DFT results

Within mBEEF, a neutral Al antisite on the La site in tetragonal Al1 Cu4 La2 Sn3 (space group P-4m2) (30-atom supercell, elemental reference states) (remark: doubtful: it includes the strain energy of another functional's geometry) is found to have a defect formation energy of 4.0 eV.

Within WC, a neutral vacancy on the S sublattice (site 1 of 3) in monoclinic S3 Se1 Te2 Zn6 (space group Cm) (24-atom supercell, elemental reference states) (remark: doubtful: it includes the strain energy of another functional's geometry) is found to have a defect formation energy of 3.6 eV.

A neutral vacancy on the As sublattice (site 3 of 5) in rhombohedral Al7 As5 Sb2 (space group R3m) (42-atom supercell, elemental reference states) was studied in vdW-DF2 (remark: doubtful: it includes the strain energy of another functional's geometry), where its defect formation energy equals 3.5 eV.

Within MACE-MPA-0 (machine-learned potential), a neutral vacancy on the Ge sublattice in orthorhombic C3 Ge1 Si4 (space group Amm2) (32-atom supercell, elemental reference states) is found to have a defect formation energy of -0.3 eV.

A neutral Ti-on-V antisite (site 2 of 2) in TiV2MoN4 (space group P3m1) (32-atom cell, from the pure elements) was studied in PET-MAD-S 1.6 (machine-learned potential), where its defect formation energy equals -1.1 eV.

A neutral W antisite on the Zn site in tetragonal Rh3 W2 Zn1 (space group P4/mmm) (24-atom supercell, elemental reference states) was studied in r2SCAN (remark: doubtful), where its defect formation energy equals 1.3 eV.

A neutral Co-on-Al antisite in FeCo2Al4 (space group I4/mmm) (28-atom cell, from the pure elements) was studied in PET-OMat-S (machine-learned potential), where its defect formation energy equals 1.5 eV.

A neutral Ge antisite on the In site (site 1 of 3) in tetragonal Ba2 Ge1 In4 Sn3 (space group P-4m2) (30-atom supercell, elemental reference states) was studied in r2SCAN, where its defect formation energy equals 0.6 eV.